Ga3O3N in R-3m by HSE06 hybrid DFT => n-type Fermi surface complexity factor Nv*K* from HSE06 1, me* (HSE06, lightest direction) 0.26 mₑ, effective mass m* of electrons along the axis of largest mass from the HSE06 hybrid functional 0.26 mₑ, minimum vertical separation between the two lowest conduction bands near the CBM (HSE06) 2.18 eV, assured electron Fermi-surface complexity factor Nv*K* at the HSE06 level 1, assured electron DOS mass mde calculated with the HSE06 hybrid functional 0.25 mₑ
MgGeAs2 in I-42d by HSE06 hybrid DFT => n-type Fermi surface complexity factor Nv*K* from HSE06 0.9, me* (HSE06, lightest direction) 0.11 mₑ, effective mass m* of electrons along the axis of largest mass from the HSE06 hybrid functional 0.12 mₑ, minimum vertical separation between the two lowest conduction bands near the CBM (HSE06) 0.22 eV, assured electron Fermi-surface complexity factor Nv*K* at the HSE06 level 0.9, assured electron DOS mass mde calculated with the HSE06 hybrid functional 0.11 mₑ
SnPtSe in P2_13 by HSE06 hybrid DFT => n-type Fermi surface complexity factor Nv*K* from HSE06 2.5, me* (HSE06, lightest direction) 1.38 mₑ, effective mass m* of electrons along the axis of largest mass from the HSE06 hybrid functional 1.38 mₑ, minimum vertical separation between the two lowest conduction bands near the CBM (HSE06) 0.00 eV, assured electron Fermi-surface complexity factor Nv*K* at the HSE06 level 2.5, assured electron DOS mass mde calculated with the HSE06 hybrid functional 2.57 mₑ
PbGa2O4 in Ama2 by HSE06 hybrid DFT => n-type Fermi surface complexity factor Nv*K* from HSE06 2.3, me* (HSE06, lightest direction) 0.78 mₑ, effective mass m* of electrons along the axis of largest mass from the HSE06 hybrid functional 2.40 mₑ, minimum vertical separation between the two lowest conduction bands near the CBM (HSE06) 0.58 eV, assured electron Fermi-surface complexity factor Nv*K* at the HSE06 level 1, assured electron DOS mass mde calculated with the HSE06 hybrid functional 0.85 mₑ